Computed values

formula  symmetry  theory  L* (CIELAB colour)  CIELAB a*  color parameter b*  C* (CIELAB color)
La2Pd2Sb (lanthanum palladium antimonide)  P4/mbm  r2SCAN  72  7  1  7